DFT results

Within r2SCAN+rVV10, acetylacetone (enol) adsorbed on Ge(100)-(2×1), with one SH and one H on each dimer, and every SH on the same side of the row (coverage 0.78 per nm², intact) is found to have a shortest hydrogen bond (S-H···O, from the surface's H to the acceptor) of 1.98 Å and a largest change in O-H bond length on adsorption of -0.021 Å.